Computed values

formula & symmetry & system & theory & remark & electronic density of states near the Fermi level (within about 0.2 eV) [states/eV per atom] \\
\hline
tetragonal Au1 In4 Rh1 & P4/mmm, No. 123 & (101) surface plane, 7.4 Å thick layer & r2SCAN & doubtful & 0.488 \\